Computed values

When PdIrMg₂ [P4/mmm, tetragonal] is calculated with DFT (r2SCAN), the ħω_p is 5.85 eV, the Fermi velocity v_F (rms) is 8.33 ×10⁵ m/s, the ρλ is 12.5 ×10⁻¹⁶ Ω m², the minimum plasma frequency is 5.24 eV, the maximum plasma frequency is 6.13 eV and the resistivity scaling figure of merit ρλ for the best axis is 11.5 ×10⁻¹⁶ Ω m². We ran r2SCAN+rVV10 on La6SbAs2P3 [C2/m] and found that its ħω_p is 0.67 eV, its Fermi velocity v_F (rms) is 3.54 ×10⁵ m/s, its ρλ is 411 ×10⁻¹⁶ Ω m², its minimum plasma frequency is 0.61 eV, its maximum plasma frequency is 0.74 eV and its resistivity scaling figure of merit ρλ for the best axis is 332 ×10⁻¹⁶ Ω m². We ran DFT (r2SCAN) on Sc6C2NSe3 [C2/m] and found that its ħω_p is 3.01 eV, its Fermi velocity v_F (rms) is 4.96 ×10⁵ m/s, its ρλ is 28.0 ×10⁻¹⁶ Ω m², its minimum plasma frequency is 2.40 eV, its maximum plasma frequency is 3.30 eV and its resistivity scaling figure of merit ρλ for the best axis is 24.0 ×10⁻¹⁶ Ω m². We ran DFT (r2SCAN) on AlZn₃Hf₄ [Pmm2, orthorhombic] and found that its ħω_p is 4.32 eV, its Fermi velocity v_F (rms) is 4.55 ×10⁵ m/s, its ρλ is 12.6 ×10⁻¹⁶ Ω m², its minimum plasma frequency is 2.69 eV, its maximum plasma frequency is 5.80 eV and its resistivity scaling figure of merit ρλ for the best axis is 7.28 ×10⁻¹⁶ Ω m². We ran DFT (r2SCAN) on Co₉MnWV [R3m, rhombohedral] and found that its ħω_p is 2.88 eV, its Fermi velocity v_F (rms) is 2.19 ×10⁵ m/s, its ρλ is 15.4 ×10⁻¹⁶ Ω m², its minimum plasma frequency is 2.33 eV, its maximum plasma frequency is 3.11 eV and its resistivity scaling figure of merit ρλ for the best axis is 14.2 ×10⁻¹⁶ Ω m². When AgPd₁₄Ge [Amm2, orthorhombic] is calculated with DFT (r2SCAN), the ħω_p is 3.33 eV, the Fermi velocity v_F (rms) is 2.36 ×10⁵ m/s, the ρλ is 12.6 ×10⁻¹⁶ Ω m², the minimum plasma frequency is 2.68 eV, the maximum plasma frequency is 3.75 eV and the resistivity scaling figure of merit ρλ for the best axis is 10.0 ×10⁻¹⁶ Ω m². We ran DFT (r2SCAN) on IrTa₆Sb [Pm3̄, cubic] and found that its ħω_p is 2.09 eV, its Fermi velocity v_F (rms) is 2.12 ×10⁵ m/s and its ρλ is 27.2 ×10⁻¹⁶ Ω m². We ran DFT (r2SCAN) on L10 PdZn [P4/mmm] and found that its ħω_p is 7.46 eV, its Fermi velocity v_F (rms) is 10.2 ×10⁵ m/s, its ρλ is 9.29 ×10⁻¹⁶ Ω m², its minimum plasma frequency is 6.37 eV, its maximum plasma frequency is 7.95 eV and its resistivity scaling figure of merit ρλ for the best axis is 7.97 ×10⁻¹⁶ Ω m². We ran DFT (r2SCAN) on GaPtTi [P6₃/mmc, hexagonal] and found that its ħω_p is 3.51 eV, its Fermi velocity v_F (rms) is 4.10 ×10⁵ m/s, its ρλ is 17.9 ×10⁻¹⁶ Ω m², its minimum plasma frequency is 3.31 eV, its maximum plasma frequency is 3.60 eV and its resistivity scaling figure of merit ρλ for the best axis is 17.8 ×10⁻¹⁶ Ω m². When Pt₂Rh₇ [P3̄1m, trigonal] is calculated with DFT (r2SCAN), the ħω_p is 7.83 eV, the Fermi velocity v_F (rms) is 4.88 ×10⁵ m/s, the ρλ is 4.21 ×10⁻¹⁶ Ω m², the minimum plasma frequency is 7.53 eV, the maximum plasma frequency is 7.97 eV and the resistivity scaling figure of merit ρλ for the best axis is 4.11 ×10⁻¹⁶ Ω m². When Sc3Rh3Ge2As [P-62m] is calculated with DFT (r2SCAN), the ħω_p is 3.60 eV, the Fermi velocity v_F (rms) is 4.57 ×10⁵ m/s, the ρλ is 19.3 ×10⁻¹⁶ Ω m², the minimum plasma frequency is 1.65 eV, the maximum plasma frequency is 5.78 eV and the resistivity scaling figure of merit ρλ for the best axis is 7.95 ×10⁻¹⁶ Ω m². We ran r2SCAN+rVV10 on Sb₂Se [Cmm2, orthorhombic] and found that its ħω_p is 5.54 eV, its Fermi velocity v_F (rms) is 9.75 ×10⁵ m/s, its ρλ is 17.0 ×10⁻¹⁶ Ω m², its minimum plasma frequency is 3.58 eV, its maximum plasma frequency is 6.61 eV and its resistivity scaling figure of merit ρλ for the best axis is 12.9 ×10⁻¹⁶ Ω m². We ran DFT (r2SCAN) on V₃Ti₂C₄ [C2/m, monoclinic] and found that its ħω_p is 2.96 eV, its Fermi velocity v_F (rms) is 2.81 ×10⁵ m/s, its ρλ is 17.2 ×10⁻¹⁶ Ω m², its minimum plasma frequency is 2.68 eV, its maximum plasma frequency is 3.22 eV and its resistivity scaling figure of merit ρλ for the best axis is 15.9 ×10⁻¹⁶ Ω m². We ran DFT (r2SCAN) on IrNi₃Sc₂Ge₄ [P4̄m2, tetragonal] and found that its ħω_p is 4.37 eV, its Fermi velocity v_F (rms) is 5.18 ×10⁵ m/s, its ρλ is 13.8 ×10⁻¹⁶ Ω m², its minimum plasma frequency is 4.29 eV, its maximum plasma frequency is 4.41 eV and its resistivity scaling figure of merit ρλ for the best axis is 13.5 ×10⁻¹⁶ Ω m². When Mn7ZnN2 [P4/mmm] is calculated with DFT (r2SCAN), the ħω_p is 2.38 eV, the Fermi velocity v_F (rms) is 3.28 ×10⁵ m/s, the ρλ is 32.5 ×10⁻¹⁶ Ω m², the minimum plasma frequency is 1.63 eV, the maximum plasma frequency is 2.67 eV and the resistivity scaling figure of merit ρλ for the best axis is 27.3 ×10⁻¹⁶ Ω m². When Al₈CoLa₂ [P4/mmm, tetragonal] is calculated with DFT (r2SCAN), the ħω_p is 4.38 eV, the Fermi velocity v_F (rms) is 6.90 ×10⁵ m/s, the ρλ is 18.3 ×10⁻¹⁶ Ω m², the minimum plasma frequency is 2.63 eV, the maximum plasma frequency is 5.03 eV and the resistivity scaling figure of merit ρλ for the best axis is 14.1 ×10⁻¹⁶ Ω m². When Al₂RuSc [P2₁/m, monoclinic] is calculated with DFT (r2SCAN), the ħω_p is 3.52 eV, the Fermi velocity v_F (rms) is 4.36 ×10⁵ m/s, the ρλ is 18.3 ×10⁻¹⁶ Ω m², the minimum plasma frequency is 3.11 eV, the maximum plasma frequency is 4.03 eV and the resistivity scaling figure of merit ρλ for the best axis is 13.1 ×10⁻¹⁶ Ω m². When LaSrN₄ [C2, monoclinic] is calculated with DFT (r2SCAN), the ħω_p is 4.64 eV, the Fermi velocity v_F (rms) is 5.07 ×10⁵ m/s, the ρλ is 12.2 ×10⁻¹⁶ Ω m², the minimum plasma frequency is 2.78 eV, the maximum plasma frequency is 5.46 eV and the resistivity scaling figure of merit ρλ for the best axis is 8.99 ×10⁻¹⁶ Ω m². When Mg₂Sr₃Sb₄ [C2/m, monoclinic] is calculated with r2SCAN+rVV10, the ħω_p is 1.05 eV, the Fermi velocity v_F (rms) is 3.51 ×10⁵ m/s, the ρλ is 171 ×10⁻¹⁶ Ω m², the minimum plasma frequency is 0.39 eV, the maximum plasma frequency is 1.39 eV and the resistivity scaling figure of merit ρλ for the best axis is 103 ×10⁻¹⁶ Ω m². When Nb₄MnC₂S₄ [P2/m, monoclinic] is calculated with DFT (r2SCAN), the ħω_p is 3.21 eV, the Fermi velocity v_F (rms) is 4.62 ×10⁵ m/s, the ρλ is 23.5 ×10⁻¹⁶ Ω m², the minimum plasma frequency is 1.37 eV, the maximum plasma frequency is 3.90 eV and the resistivity scaling figure of merit ρλ for the best axis is 16.7 ×10⁻¹⁶ Ω m². When Pd₂Y₅As [I4/mcm, tetragonal] is calculated with DFT (r2SCAN), the ħω_p is 1.93 eV, the Fermi velocity v_F (rms) is 2.67 ×10⁵ m/s, the ρλ is 37.9 ×10⁻¹⁶ Ω m², the minimum plasma frequency is 1.91 eV, the maximum plasma frequency is 1.96 eV and the resistivity scaling figure of merit ρλ for the best axis is 37.8 ×10⁻¹⁶ Ω m². When Sn₅Zn₂Sr₅ [C2/m, monoclinic] is calculated with DFT (r2SCAN), the ħω_p is 2.18 eV, the Fermi velocity v_F (rms) is 3.93 ×10⁵ m/s, the ρλ is 46.5 ×10⁻¹⁶ Ω m², the minimum plasma frequency is 0.50 eV, the maximum plasma frequency is 3.50 eV and the resistivity scaling figure of merit ρλ for the best axis is 18.7 ×10⁻¹⁶ Ω m². When TlCdSm [P6₃/mmc, hexagonal] is calculated with DFT (r2SCAN), the ħω_p is 3.00 eV, the Fermi velocity v_F (rms) is 4.03 ×10⁵ m/s, the ρλ is 25.8 ×10⁻¹⁶ Ω m², the minimum plasma frequency is 2.93 eV, the maximum plasma frequency is 3.12 eV and the resistivity scaling figure of merit ρλ for the best axis is 20.0 ×10⁻¹⁶ Ω m². We ran DFT (r2SCAN) on AlPd₂MgSr₂ [Ibam, orthorhombic] and found that its ħω_p is 4.04 eV, its Fermi velocity v_F (rms) is 5.44 ×10⁵ m/s, its ρλ is 17.9 ×10⁻¹⁶ Ω m², its minimum plasma frequency is 2.45 eV, its maximum plasma frequency is 4.73 eV and its resistivity scaling figure of merit ρλ for the best axis is 13.6 ×10⁻¹⁶ Ω m².